[r²SCAN+U+rVV10 shifted to the HSE06 gap] RbCdVBr6 (space group C2, no. 5): RI at 589 nm (16° from the c axis) = 1.86, n(589 nm) at 10° from the b axis = 1.91, refractive index n at 19° from [100] (λ = 589 nm) = 1.91
[r²SCAN+U] K2MnVF6 (space group Fm-3m): cell volume per atom = 14.4 Å³ per atom
[r²SCAN+rVV10] C16H17BrClNO2 (space group P-1, no. 2): cell volume per atom = 10.0 Å³ per atom
[r2SCAN] Mg2Pt5Au (space group Pbam, no. 55): optical dielectric constant (real part, 633 nm) = -4.5, imaginary dielectric function ε2(633 nm) = 32
[r2SCAN] CoIrGe4 (space group P4/mmm, no. 123): C11 = 193 GPa, C12 = 107 GPa, C13 = 131 GPa, C33 = 204 GPa, C44 = 35.8 GPa, C66 = 30.2 GPa
[r2SCAN] IrCuZn2 (space group P4/mmm, no. 123): Ir 5d projected DOS at the Fermi level (states/eV per Ir atom) = 0.42, Cu 3d projected DOS at the Fermi level (states/eV per Cu atom) = 0.039, Zn 3d projected DOS at the Fermi level (states/eV per Zn atom) = 0.012
[r²SCAN+rVV10] SrGe2As2 (space group P42mc): hull distance = 28 meV per atom, cohesion energy = 3.80 eV/atom, ρ_calc = 5.08 g cm⁻³
[HSE06] KTl2InF6 (space group I4/m): computed minimum direct band gap = 5.19 eV, computed Eg^SOC = 5.01 eV, computed lowest direct bandgap including spin-orbit interaction = 5.01 eV
[r2SCAN] AgAu6Bi (space group P4/mmm, no. 123): optical reflectivity R at 450 nm = 60 %, optical reflectivity R at 550 nm = 67 %, optical reflectivity R at 633 nm = 74 %, optical reflectivity R at 650 nm = 75 %
[HSE06] HfSnS3 (space group Pnma, no. 62): computed bandgap = 1.67 eV
[r2SCAN] Au3In2Sn (space group P2_1/m, no. 11): optical dielectric constant (real part, 633 nm) = -26, imaginary dielectric function ε2(633 nm) = 16
[r²SCAN+rVV10] Y3Te2S (space group I4/mmm, no. 139): light transmittance τv of a 10 nm layer = 61 %, energy width ΔE of the hyperbolic window = 0.54 eV, mean imaginary dielectric constant ε₂ due to interband transitions at wavelengths of 800 to 2500 nm = 20
[HSE06] Ca2MgMoO6 (space group P2_1/c, no. 14): computed bandgap = 3.94 eV
[r²SCAN+rVV10 shifted to the HSE06 gap] C12H15NO6 (space group P2_1, no. 4): refractive index along the b axis at 589 nm = 1.58, RI at 589 nm (8° from the c axis) = 1.61, refractive index n for 589 nm light polarised nearly normal to the b–c plane = 1.83
[r2SCAN] Ba3In2Si3 (space group Cmcm): Si 3p orbital occupancy per atom = 3.5, occupied Si 3p band centre relative to EF = -2.01 eV
[r2SCAN] Cs2RbKF4 (space group P2/m, no. 10): Bader volume averaged over Cs sites = 34.7 Å^3, Bader volume averaged over Rb sites = 26.2 Å^3, Bader volume averaged over K sites = 21.0 Å^3, Bader volume averaged over F sites = 18.3 Å^3